First-principles data

We ran r²SCAN on Be8Pd7Fe (I4132) and found that its V/N is 11 A^3/atom.
We ran r2SCAN+rVV10 on RuNb2O7 (C2/c) and found that its V/N is 11 A^3/atom.
When Ag2CuHf (P21/m) is calculated with r²SCAN, the ΔEf is -0.1 eV per atom.
When In2RhCo3Ti2 (Pn-3m) is calculated with GGA-PBEsol, the ΔEf is -0.4 eV per atom.
We ran isotropic Eliashberg theory in PBEsol on Mn4MoTa3 (Im-3m) and found that its Tc (isotropic Migdal–Eliashberg) is 0.0 K.
When TiGaIn3Fe6MnO18 (Pnn2) is calculated with r2SCAN+U, the ΔEf is -1.9 eV per atom.
When Fe2NbC2 (P-1) is calculated with r2SCAN+rVV10, the ρ is 7.20 g/cm³, the signed distance to the hull of all other phases (positive above) is 416 meV per atom, the atomization energy per atom is 6.26 eV per atom and the electronic DOS g(EF) is 0.55 per eV per atom.
When GaRu3Fe2 (P4/mmm) (double counting: fixed, kelvin: 600) is calculated with r2SCAN+DMFT at 600 K with a fixed double counting, paramagnetic, the paramagnetic DMFT band gap is 0.0 eV, the largest PM-state long-lived site magnetic moment along one axis calculated with DMFT is 2.40 Bohr magnetons and the largest equal-time local moment ⟨m_z²⟩^(1/2) from dynamical mean-field theory (DMFT) is 2.70 Bohr magnetons.
When Ga7B3 (P21/m) is calculated with r²SCAN, the ρ is 5.27 g/cm³, the signed distance to the hull of all other phases (positive above) is 80 meV per atom, the atomization energy per atom is 3.76 eV per atom and the electronic DOS g(EF) is 0.17 per eV per atom.
We ran r²SCAN on W3Zn10O16 (P3) (no spin) and found that its ΔEf is -1.6 eV per atom.
When IrCr2O6 (P42/mnm) (double counting: fixed, bands: pbesol, kelvin: 600) is calculated with PBEsol+DMFT at 600 K with a fixed double counting, paramagnetic, the paramagnetic DMFT band gap is 0.0 eV, the largest PM-state long-lived site magnetic moment along one axis calculated with DMFT is 2.60 Bohr magnetons and the largest equal-time local moment ⟨m_z²⟩^(1/2) from dynamical mean-field theory (DMFT) is 2.86 Bohr magnetons.
When AlNO4 (C2) is calculated with r2SCAN+rVV10, the ΔEf is -1.4 eV per atom.
When La3PdInS7 (P63) is calculated with HSE, the calculated lowest direct bandgap is 1.07 eV.
We ran r2SCAN+rVV10 on In13P11S3 (Cc) and found that its V/N is 26 A^3/atom.
We ran r²SCAN on Ru2Mg4O9 (P-3c1) and found that its ρ is 4.71 g/cm³, its signed distance to the hull of all other phases (positive above) is 6 meV per atom and its atomization energy per atom is 5.10 eV per atom.
When SnZnSiO5 (Pcca) is calculated with r2SCAN+rVV10, the ρ is 4.80 g/cm³, the signed distance to the hull of all other phases (positive above) is 117 meV per atom and the atomization energy per atom is 5.22 eV per atom.